Calculated properties

crystal & symmetry & system & functional & result \\
\hline
trigonal TiSnPt$_2$Se$_8$ & P3m1 & Ti$_{Pt}$[0] defect (site 1 of 2), supercell of 36 atoms & HSE06+D3(BJ) & electronic density of states near the Fermi level (within about 0.4 eV) 0.119 states/eV per atom \\
CoNi3Cu4 & P4mm & neutral Co vacancy, 32-atom cell & GGA-PBEsol & electronic density of states near the Fermi level (within about 0.4 eV) 0.907 states/eV per atom; spin polarization near the Fermi level -47.63 %; M$_{tot}$ per cell 10.16 μ_B; max. atomic spin moment m$_s$ 1.745 μ_B \\
rhombohedral Ca$_2$IrRh$_3$ & R-3m & Rh$_{Ir}$[0] defect, supercell of 24 atoms & GGA-PBEsol & electronic density of states near the Fermi level (within about 0.4 eV) 1.056 states/eV per atom \\
triclinic Zr$_{15}$C$_{10}$N$_2$O$_3$ & P-1 & long dopant–dopant distance & r2SCAN+SOC & electronic density of states near the Fermi level (within about 0.4 eV) 0.285 states/eV per atom \\
Ru2RhAl3 & P-3m1 & - & GGA-PBEsol & electronic density of states near the Fermi level (within about 0.4 eV) 0.579 states/eV per atom \\
Ba5Sr3Ca2Zn2 & Imm2 & - & MS-B86bl & electronic density of states near the Fermi level (within about 0.4 eV) 1.216 states/eV per atom \\
orthorhombic CuFe$_2$Ge$_2$ & Pmma & Fe$_{Ge}$[0] defect (6-fold site), supercell of 30 atoms & HSEsol & electronic density of states near the Fermi level (within about 0.4 eV) 0.280 states/eV per atom; spin polarization near the Fermi level -23.64 %; M$_{tot}$ per cell 33.22 μ_B; max. atomic spin moment m$_s$ 3.349 μ_B \\
tetragonal Cr$_4$NiGaS$_8$ & I-4m2 & V$_{S}$[0] defect (next to 3 Cr and 1 Ni), supercell of 28 atoms & GGA-PBEsol & electronic density of states near the Fermi level (within about 0.4 eV) 0.372 states/eV per atom; spin polarization near the Fermi level 38.32 %; M$_{tot}$ per cell 23.29 μ_B; max. atomic spin moment m$_s$ 2.852 μ_B \\